DFT results

Task: estimate the RPBE on rev-vdW-DF2 geometries result for one K atom on free-standing pristine monolayer 1H-NbS2 (remark: the same calculation in r2SCAN+rVV10 missed its lab check).
Answer: Eb at the lowest-energy site, relative to the free atom (positive = bound) 3.16 eV and energy at the top of the pass-through barrier, relative to the atom far from the sheet 4.44 eV

Task: estimate the r2SCAN result for amorphous LaAlO3 with one added Zn atom (charge: +2, configurational average over supercells) (remark: not checked against measurements; a learned potential made the glass; a lower path may be missing).
Answer: barrier to diffuse 10 Å from its lowest-energy site 2.53 eV

Task: estimate the DD-RSH-CAM + a hydrogenic model with r2SCAN's band mass result for Se on P's site in zinc-blende InP (F-43m) (remark: this method missed its lab check).
Answer: charge-state transition level (+/0) referenced to the VBM 1.45 eV and charge-state transition level (+/0) under the CBM 0.00 eV
Measurements on InP (F-43m) find a defect level below the conduction band of 7 meV (for Se, donor).

Task: estimate the HSE06 on r2SCAN geometries result for β-Ga2O3:F (C2/m, [F] = 9.5×10²⁰ cm⁻³, on 1.67% of O sites) (r2SCAN cell dimensions of the dopant-free crystal, periodic neutral dopants, site 3-fold coordinated by Ga (1 of these tetrahedral), local point group m, spin-orbit effects excluded) (remark: not checked against measurements; another form is close in energy, and other methods may prefer it).
Answer: electron–dopant scattering potential (rms matrix element × cell volume) for states 0.67 Å⁻¹ apart and 1.19 eV from the band edge 59 eV Å³

Q: What does optB88-vdW//r2SCAN+rVV10 give for the reaction Ru(tmm)(CO)3 → Ru(tmm)(CO)2* + CO (Ru(tmm)(CO)3 = tricarbonyl(trimethylenemethane)ruthenium) on disordered RuO2 layer on Ru(0001), with 3.8 OH per nm² (a model of ruthenium's native oxide) (simulation cell cross-section 1.57 nm²) (remark: r2SCAN+rVV10 missed its lab check on barriers; includes a change of the surface's moments; its electronic state is in doubt; one patch of a glass that a learned potential made; other bonds change too; the adsorbed molecule has a nearly broken bond)?
A: The energy barrier with respect to the adsorbed state is 1.08 eV.

Q: What does rev-vdW-DF2 give for the band of the bend of SiH bonded to three C (10 modes per cell) at the reacting site before the step Si-H* + HfCl4 → Si-HfCl3* + HCl on 4H-SiC(0001) slab with one H adsorbed on every first-layer Si atom (supercell cross-section 1.0 nm²) (remark: not checked against measurements)?
A: The IR intensity per cell with the field normal to the surface is 0.0 km/mol.

Q: What does r2SCAN+rVV10 on rev-vdW-DF2 geometries give for an ordered monolayer of the thiol C2H6S (R-SH → RS* + ½ H2, R = ethyl) on (111) face of bare copper (grafting density 3.64 molecules/nm², 1 per simulation cell) (remark: not checked against measurements; without the metal adatoms that real thiolates bind)?
A: The energy change per molecule on reaction of the gas with the uncoated surface (negative if energy is released) is -1.42 eV.

Q: What does PBEsol on HSE06 geometries give for Al on Hf's site in monoclinic HfO2 (P21/c) (charge +1, spin 1, about C1 symmetry, nucleus: O with 3 Hf at 2.05 to 2.15 Å, 4.65 Å from the atom with the most spin) (remark: a lower, rearranged state exists)?
A: The isotropic hyperfine parameter a for ¹⁷O is -4.52 MHz, the ¹⁷O dipolar hyperfine coupling T (A∥ = a_iso + 2T) is -8.43 MHz and the net spin within the atom's Voronoi cell is 0.110 electrons.

Q: What does r2SCAN give for the bcc Mo(110) / Al-terminated Cmmm Al2Ti(001) junction (listed from the bottom up, matched at 14:4 surface cells, strained by up to 2.4%, each crystal's close-packed rows turned from the last one's by 5°) (remark: this method missed its lab check; an idealized interface)?
A: The work of adhesion between lower Mo and upper Al2Ti is 3.76 J m⁻².

Q: What does DD-PBE0 on HSE06 geometries give for a vacancy of Ge next to interstitial F in zinc-blende SiGe (F-43m) (an ordered alloy, charge -1, spin 1, about Cs symmetry, nucleus: Ge with 3 Si at 2.39 to 2.42 Å, with the most spin, mean of 3 alike) (remark: the isotropic part lacks core polarization)?
A: The ⁷³Ge isotropic HF parameter a is -103 MHz and the anisotropic ⁷³Ge hyperfine coupling constant b (A∥ = a + 2b) is -6.36 MHz.

Task: estimate the transition-state theory on rev-vdW-DF2//r2SCAN+rVV10 result for the reaction [C4H12NSi]* + Ru(tmm)(CO)3 → [C4H12NSi]Ru(tmm)(CO)2* + CO (Ru(tmm)(CO)3 = tricarbonyl(trimethylenemethane)ruthenium) at a full inhibitor layer of bis(dimethylamino)dimethylsilane (bound by SiMe2(NMe2)2 + H* → SiC4H12N* + C2H7N; 3.1 per nm²) on a-Ta2O5 with a surface OH coverage of 4.7 per nm² (at a gas pressure of 10 Pa, in a 1.27 nm² simulation cell) (remark: not checked against measurements; one patch of a glass that a learned potential made; the slab has a lower form; with estimated vibrations).
Answer: Arrhenius activation energy of the gaseous product's desorption step, 250 °C 0.20 eV and lg(k_des/s⁻¹) for gaseous product desorption, T = 250 °C 12.2

Q: What does ωB97M-V/SMD//B3LYP-D4 give for the aqueous cleavage of the Si-N bond of Si(NH2)3-NHSiH3 (a cluster model of silicon nitride) by acetic acid (3 added explicit waters, c(etchant) = 1 mol/L, along the associative path) (remark: this method missed its lab check; probably overstates the barrier, as another protonated group would leave first; ωB97M-V's Si-N barriers are far below those from measured etch rates)?
A: The in vacuo electronic energy contribution to the free energy of activation at 25 °C is 114.8 kJ mol⁻¹, the implicit solvation contribution to the free energy barrier at 25 °C is -28.1 kJ mol⁻¹, the zero-point vibrational energy (ZPVE) contribution to the Gibbs energy of activation at 25 °C is -0.6 kJ mol⁻¹, the thermal enthalpy contribution to ΔG‡ at 25 °C is -3.7 kJ mol⁻¹ and the −TΔS‡ at 25 °C is 9.1 kJ mol⁻¹.

Task: estimate the r2SCAN + Landauer transport result for the asymmetric 45° grain boundary (11 -2 -9 -8)/(-3 10 -7 -12) in hcp Ru (remark: this method missed its lab check).
Answer: RA 0.733 fΩ m², R̄ (incident from (11 -2 -9 -8) grain) 53.0 %, mean R for electrons entering the boundary from the (-3 10 -7 -12) grain 56.2 % and ballistic Landauer conductance per unit area 0.7448 ×10¹⁵ S/m²

Task: estimate the B3LYP-D4/C-PCM result for the second transition state in the aqueous oxidation of the Si-H bond of Si(SiH3)2(OH)-H (a cluster model of silicon) by peracetic acid (3 further explicit waters, etchant at 1 mol/L, multistep oxidation; at this point: 2 H transfers).
Answer: Si(central)–H(leaving) bond length 1.485 Å and magnitude of the unstable-mode frequency 380 cm^-1

Task: estimate the ωB97X-D3(BJ) result for the transition state of the gas-phase protolysis Zn(C2H5)2 + HN(CH3)2 → Zn(N(CH3)2)(C2H5) + C2H6 (singlet path).
Answer: bond-breaking Zn···C distance 2.28 Å, order of the breaking zinc-carbon bond from Mayer analysis 0.45, bond-breaking H···N distance 1.31 Å, order of the breaking hydrogen-nitrogen bond from Mayer analysis 0.37, d(Zn–N) of the forming bond 2.01 Å and Mayer bond index for the forming Zn-N bond 0.49

Task: estimate the TASK result for O-vacancy defect near the interface of an amorphous HfO2 film on amorphous SiO2 (a-HfO2 side, 0.3 Å from interface 1, local coordination 1 Hf + 1 Si) (remark: one site in one model; a metastable level in HSE06; a lower structure may be missing; the same calculation in HSE06 missed its lab check).
Answer: (+2/+1) charge transition level above the a-HfO2 VBM 3.81 eV

Task: estimate the B3LYP-D4/C-PCM result for the third transition state in the aqueous oxidation of the Ge-H bond of GeF3-H by HO2⁻ (3 further explicit waters, etchant at 1 mol/L, multistep oxidation; at this point: Ge-O forms).
Answer: Ge(central)–H(leaving) bond length 1.527 Å, magnitude of the unstable-mode frequency 53 cm^-1, incipient Ge–O bond length 2.976 Å and angle between the forming bond and the leaving-group bond 69 °

Task: estimate the rev-vdW-DF2 result for monolayer WS2 sandwiched between two MoS2 monolayers in AbA BcB CaC registry (lettered from the bottom) (sites labeled bottom to top, uppercase for anions and lowercase for cations, strained to the same lattice parameter) (remark: not checked against measurements).
Answer: Δz between the facing atomic planes of layers 1 and 2 (bottom layer = 1) 3.039 Å and Δz between the facing atomic planes of layers 2 and 3 (bottom layer = 1) 3.033 Å

Q: What does optB88-vdW//r2SCAN+rVV10 give for the reaction HfCp(NMe2)3 → C11H22HfN3* + H* (by C-H scission; HfCp(NMe2)3 = (cyclopentadienyl)tris(dimethylamido)hafnium) at a full inhibitor layer of 2,2,6,6-tetramethyl-3,5-heptanedione (enol) (bound by Hthd → C11H19O2* + ½ H2; 1.3 per nm²), less one molecule per cell, on bare tungsten(110) (simulation cell cross-section 1.48 nm²) (remark: not checked against measurements)?
A: The ETS − E(separated reactants) is -1.81 eV, the energy barrier with respect to the adsorbed state is 0.46 eV, the ΔETS = ETS(with inhibitor) − ETS(without inhibitor), best site on each surface is 0.71 eV and the reaction energy before product desorption, relative to the separated reactants is -2.93 eV.

Q: What does r2SCAN give for a single O atom inserted into amorphous WSi2 (ensemble average over cells, no zero-point contribution) (remark: not checked against measurements; the glass itself settled at a site, which makes this unsure; for H in metallic glasses such barriers are mostly above the measured ones; a learned potential made the glass)?
A: The activation energy for diffusion Qd is 2.48 eV.

Q: What does ωB97M-V//ωB97X-D3(BJ) give for the gas-phase ion-pair formation e⁻ + IrMe(CO)3 → IrMe(CO)2⁻ + CO⁺ + e⁻ (remark: not checked against measurements)?
A: The thermochemical reaction threshold ΔE(0 K) is 14.46 eV.

Task: estimate the harmonic transition-state theory on optB88-vdW//rev-vdW-DF2 result for Pt(CH3)3* → Pt(CH3)2* + CH3* over the Si-terminated (011) facet of PtSi (b < a < c) (remark: the same calculation in rev-vdW-DF2 missed its lab check on barriers; a pose with a barely broken bond is lower; no saddle was found on the path).
Answer: log10 of the backward rate constant in site⁻¹ s⁻¹ at 300 °C and unit coverages -1.0

Task: estimate the r2SCAN result for an In atom (with a share of the trapped electrons; neighbours O at 2.10, 2.33, 2.44 and 2.46 Å; nearest metal Zn at 2.66 Å; 3.22 Å from the defect) at interstitial H (charge -1; as a hydroxyl; nearest metals In at 2.5 Å, Zn at 2.5 Å, In at 2.9 Å, Zn at 3.0 Å and In at 3.2 Å) in amorphous In-Ga-Zn oxide (In:Ga:Zn = 2:2:1) (remark: a learned potential made the glass; metals trap two of the electrons, and in HSE06 such forms are almost never as stable as charge +1; includes a lasting rearrangement of the glass).
Answer: gain ΔNs in sphere-integrated s-state occupation, referenced to the same atom in the defect-free system 0.18

Task: estimate the RPBE//rev-vdW-DF2 result for the reaction AlH3(N(CH3)3)* → AlH3* + N(CH3)3* on Al-terminated θ-CuAl2(001).
Answer: activation energy from the adsorbed reactant 0.73 eV and transition-state energy relative to the gas-phase reactant -0.31 eV